Computed values

[revPBE] B2 CoFe (110) surface in #221, d_slab = 10.0 Å (remark: doubtful: it includes the strain energy of another functional's geometry): surface energy per unit area = 2.5 J m-2
[GGA-PBEsol] PdNiGe2 (100) surface in #31, d_slab = 5.3 Å: surface energy per unit area = 1.4 J m-2